Computed values

Ti(0001) bonded to Sc2O3(110) by r2SCAN+rVV10 with HSE06 band edges → Schottky barrier height for electrons 1.10 eV